First-principles data

Formula	Symmetry	lab value	Functional	Formation energy [eV per atom]
ordered Hf$_{0.5}$Zr$_{0.5}$I$_{3}$	Pmn2$_{1}$, #31	-	r2SCAN+rVV10	-1.06
Rh2ZrGa	I4/mmm	-	DFT (PBE)	-0.88
CeIr$_{5}$	F$\bar{4}$3m, #216	-	r2SCAN meta-GGA	-0.07
Li$_{2}$CaSnS$_{4}$	I$\bar{4}$2m, #121	-	r2SCAN+rVV10	-1.38
RbCo2F7	I41/amd	-	r2SCAN meta-GGA	-2.37
LiAsTeS	Pmc2$_{1}$, #26	-	r2SCAN+D4	-0.57
Ta3N4	I-43d	-	DFT (PBE)	-0.66
K$_{2}$Ti$_{2}$F$_{9}$	P1, #1	-	r2SCAN+U	-3.51
KVO$_{3}$ (potassium metavanadate)	Pbcm, #57	formation enthalpy -1170 kJ/mol, or -2.425 eV/atom (orthorhombic)	r2SCAN meta-GGA	-2.54
AgNi$_{4}$O$_{5}$	C2/m, #12	-	r2SCAN meta-GGA	-0.90
CsGaB$_{2}$O$_{5}$	C2, #5	-	r2SCAN+rVV10	-2.43
Gd$_{6}$S$_{11}$	Pm, #6	-	DFT (PBE)	-1.83